Simulation summary

Q: What does RPBE//r2SCAN+rVV10 give for the reaction HF(g) → HF(surface, split or whole) on initially bare Si0.5Ge0.5(100), with buckled dimers (p(2×2)), after adsorbing 1.6 HF per nm² (surface area of 1.23 nm² per cell) (remark: r2SCAN+rVV10 missed its lab check on metals; one random arrangement of the alloy)?
A: The coverage-averaged reaction energy, 0 → this coverage is -2.08 eV and the incremental reaction energy, averaged from 0.8 per nm² up to this coverage is -2.20 eV.

Task: estimate the r2SCAN+rVV10 result for the reaction N(surface) + 3 HF(g) → 3 F(surface) + NH3(g) on TiN(100), initially unterminated, after 1.4 N/nm² were exchanged for 3 F each (surface area of 0.71 nm² per cell) (remark: not checked against measurements).
Answer: coverage-averaged reaction energy, 0 → this coverage -3.57 eV

Task: estimate the r2SCAN+rVV10 result for the reaction 1/2 Cl2(g) → Cl(surface) on initially clean Al(100) after adsorption of 9.4 Cl atoms per nm² (surface area of 1.27 nm² per cell) (remark: this method missed its lab check; a rebuilt layer, which a real surface needn't reach).
Answer: coverage-averaged reaction energy, 0 → this coverage -2.40 eV and incremental reaction energy, averaged from 6.3 per nm² up to this coverage -2.41 eV

Task: estimate the r2SCAN+rVV10 result for the reaction 1/2 Cl2(g) → Cl(surface) on initially clean Ir(111) after adsorption of 11.8 Cl atoms per nm² (surface area of 0.76 nm² per cell) (remark: this method missed its lab check; a rebuilt layer, which a real surface needn't reach).
Answer: coverage-averaged reaction energy, 0 → this coverage -1.50 eV and incremental reaction energy, averaged from 7.9 per nm² up to this coverage -0.75 eV

Task: estimate the r2SCAN+rVV10 result for the reaction H2O(g) → O(surface) + H2(g) on initially bare Ru(10-10), after adsorbing 1.1 O per nm² (0.92 nm² cell) (remark: this method missed its lab check; its electronic state is in doubt; r2SCAN+rVV10's magnetism here may be an artefact).
Answer: coverage-averaged reaction energy, 0 → this coverage -0.39 eV

Q: What does rev-vdW-DF2//r2SCAN+rVV10 give for the reaction HCl(g) → HCl(surface, split or whole) on hydroxylated monoclinic HfO2(-111), with 2.3 terminal OH and 2.3 bridging OH per nm², after adsorbing 6.1 HCl per nm² (1.31 nm² cell) (remark: not checked against measurements)?
A: The coverage-averaged reaction energy, 0 → this coverage is -1.17 eV and the incremental reaction energy, averaged from 4.6 per nm² up to this coverage is -0.43 eV.

Q: What does rev-vdW-DF2//r2SCAN+rVV10 give for the reaction HF(g) → HF(surface, split or whole) on β-Si3N4(10-10) slab with 4.5 HF adsorbed per nm² of its initially bare face (surface area of 1.32 nm² per cell) (remark: not checked against measurements; a rebuilt layer, which a real surface needn't reach)?
A: The coverage-averaged reaction energy, 0 → this coverage is -4.36 eV and the incremental reaction energy, averaged from 3.0 per nm² up to this coverage is -4.09 eV.

Q: What does RPBE//r2SCAN+rVV10 give for the reaction 1/2 H2(g) → H(surface) on initially bare NiSi(010), in the setting Pnma, whose b is the shortest axis, after adsorbing 28.3 H per nm² (1.13 nm² cell) (remark: not checked against measurements; a rebuilt layer, which a real surface needn't reach; the starting surface has a lower form)?
A: The coverage-averaged reaction energy, 0 → this coverage is 0.04 eV and the incremental reaction energy, averaged from 21.3 per nm² up to this coverage is 0.23 eV.

Q: What does rev-vdW-DF2//r2SCAN+rVV10 give for the reaction 1/2 Cl2(g) → Cl(surface) on Cl-passivated Si(111) slab, one Cl per top Si atom, with 5.2 Cl per square nanometre adsorbed on it (surface area of 1.15 nm² per cell) (remark: r2SCAN+rVV10 missed its lab check on metals; a rebuilt layer, which a real surface needn't reach)?
A: The coverage-averaged reaction energy, 0 → this coverage is -1.06 eV and the incremental reaction energy, averaged from 3.5 per nm² up to this coverage is -1.63 eV.

Task: estimate the rev-vdW-DF2//r2SCAN+rVV10 result for the reaction NH2(surface) + HF(g) → F(surface) + NH3(g) on GaN(0001) (initially 0.75 ML NH2 + 0.25 ML NH3 filling the Ga top sites) with 8.6 F atoms per nm² in place of NH2 (surface area of 1.05 nm² per cell) (remark: not checked against measurements; the polar slab has an unscreened field).
Answer: coverage-averaged reaction energy, 0 → this coverage -0.79 eV and incremental reaction energy, averaged from 5.7 per nm² up to this coverage -0.44 eV

Q: What does RPBE//r2SCAN+rVV10 give for the reaction NH2(surface) + 1/2 Br2(g) → Br(surface) + 1/2 N2(g) + H2(g) on AlN(0001) (initially 0.75 ML NH2 + 0.25 ML NH3 filling the Al top sites) with 6.0 Br atoms per nm² in place of NH2 (surface area of 1.00 nm² per cell) (remark: not checked against measurements; a rebuilt layer, which a real surface needn't reach; the polar slab has an unscreened field)?
A: The coverage-averaged reaction energy, 0 → this coverage is -0.30 eV.

Task: estimate the r2SCAN+rVV10 result for the reaction OH(surface) + HCl(g) → Cl(surface) + H2O(g) on OH-covered am-InGaZnO4 in a rearranged geometry, with 3.4 × 10¹⁴ OH/cm² replaced by Cl (surface area of 1.16 nm² per cell) (remark: not checked against measurements; a rebuilt layer, which a real surface needn't reach; one patch of a glass that a learned potential made).
Answer: coverage-averaged reaction energy, 0 → this coverage -0.66 eV and incremental reaction energy, averaged from 1.7 per nm² up to this coverage -0.52 eV